Simulation summary

| formula | case | method | remark | N(E) within ~0.4 eV of E_F [states/eV per atom] |
|---|---|---|---|---|
| D0c Pt3Al | Ni at the Al position, 1/8 substitution | r²SCAN | doubtful: the cell's symmetry or starting geometry may have kept it from a lower structure | 0.772 |